Simulation summary

At the HSE06 + SOC level, Cd$_{0.4375}$Hg$_{0.5625}$Se/Hg$_{0.1875}$Mg$_{0.8125}$S$_{0.4375}$Te$_{0.5625}$ on a (001) ZnTe substrate shows a CBO (Hg0.1875Mg0.8125S0.4375Te0.5625 relative to Cd0.4375Hg0.5625Se) of 1.450 eV, a VBO (Cd0.4375Hg0.5625Se relative to Hg0.1875Mg0.8125S0.4375Te0.5625) of 0.154 eV, a theoretical bandgap of Cd0.4375Hg0.5625Se of 0.393 eV and a theoretical bandgap of Hg$_{0.1875}$Mg$_{0.8125}$S$_{0.4375}$Te$_{0.5625}$ of 1.997 eV.
At the r²SCAN with hybrid band edges level, an Y$_{0.7}$Ba$_{0.3}$O$_{1.35}$/gallium nitride stack (remark: a learned potential made the glass; this method failed a lab check: barrier for electrons) shows a conduction band offset (barrier for electrons) of 1.398 eV.
At the r2SCAN level, Pt3Ru on amorphous HfO2 (remark: a learned potential made the glass; this method failed a lab check: effective work function on HfO₂) shows an effective gate work function φ$_m$,eff of 4.891 eV.
According to r²SCAN+rVV10, the cubic aluminum phosphide (110)/rhombohedral boron subphosphide (01$\bar{1}$2) interface has a work of separation (WoS) of 2.26 J m-2, a shortest distance across the interface of 1.94 Å and an interfacial dipole energy of 0.26 eV.
According to r²SCAN+rVV10, Fe(110) on HfO2(101) (tetragonal zirconia structure) (remark: this method failed a lab check: a work of adhesion's change between two substrates) has an interfacial cleavage energy of 1.66 J m-2, a W$_{ad}$ (capped at 2γ_metal) of 1.66 J m-2 and a contact angle of 115 deg.
At the r²SCAN with HSE06 band edges level, crystalline Mo$_3$WN$_4$ on a zirconia substrate, with 4.5 interfacial O atoms per nm² (remark: a learned potential made the glass; doubtful) shows a p-SBH of 3.168 eV.
At the r²SCAN+rVV10 level, the fcc cobalt(110)/monoclinic hafnium trisulfide (001) interface (remark: this method failed a lab check: work of separation) shows a work of separation (WoS) of 1.84 J m-2.
According to r²SCAN+rVV10, the cubic vanadium dihydride (110)/X$_1$-La$_2$SiO$_5$(010) interface has a shortest distance across the interface of 2.02 Å and an interfacial dipole energy of 1.60 eV.
At the r²SCAN+rVV10 level, Re(0001) on MgWO4(−111) (wolframite structure) shows an interlayer distance at the interface of 1.19 Å.
At the r²SCAN+rVV10 level, monolayer WS2 on Co(0001) shows an unrelaxed work of separation W$_{sep}$ of 1.097 J m-2, an equilibrium interlayer distance d$_{eq}$ of 2.257 Å, a WF of the contact of 5.186 eV and an E$_{vac}$(with sheet) − E$_{vac}$(without sheet) of -0.635 eV.
According to a dielectric-dependent hybrid + SOC, β-AlGaO$_3$/β-Ga$_{1.5}$Al$_{0.5}$O$_3$ on a (001) β-AlGaO$_3$ substrate (remark: this method failed a lab check: barrier for holes) has a VBO (β-AlGaO3 relative to β-Ga1.5Al0.5O3) of -0.157 eV.
According to r²SCAN+rVV10, the fcc cobalt(111)/tetragonal BaZrN$_2$(001) interface (remark: this method failed a lab check: work of separation) has a work of separation (WoS) of 0.93 J m-2.
According to r²SCAN+rVV10 with HSE06 band edges, sodium(110) on a Li-terminated lithium aluminate (101) substrate has an n-SBH of 1.24 eV.
At the r²SCAN+rVV10 with HSE06 band edges level, kagome CoSn(0001) on hexagonal boron nitride (0001) (remark: this method failed a lab check: a barrier's change between two metals on one substrate) shows an n-SBH of 2.89 eV and a p-SBH of 2.62 eV.
According to r²SCAN+rVV10, the rock-salt potassium iodide (110)/cubic indium oxide (110) interface has a work of separation (WoS) of 0.59 J m-2, a shortest distance across the interface of 2.74 Å and an interfacial dipole energy of -0.56 eV.
According to r²SCAN with HSE06 band edges, the Cr$_3$Ge/aluminum antimonide (001) metal-semiconductor junction (remark: this method failed its lab check) has an n-SBH of 1.36 eV and a p-SBH of 0.21 eV.